Calculated properties

SiO2 layer on Si0.75Ge0.25(001) strained to match silicon in-plane, Si dangling bond (backed by two Si and one Ge, a model of the Pb1 centre) with added H near the interface, z = 1.0 Å into Si0.75Ge0.25, with z = 0 at interface 1
functional: r2SCAN
remark: one site in one model; a lower structure may be missing; the same calculation in HSE06 missed its lab check
binding energy of H relative to an interstitial H 8.3 Å into the Si0.75Ge0.25, EF at the VBM of Si0.75Ge0.25 (positive = bound): 2.28 eV
hydrogen binding energy (> 0 if bound) relative to the interstitial 8.3 Å within Si0.75Ge0.25, EF at mid-gap of Si0.75Ge0.25: 2.49 eV
energy to release H into an interstitial site 8.3 Å into Si0.75Ge0.25, Fermi level at the Si0.75Ge0.25 conduction-band minimum: 2.20 eV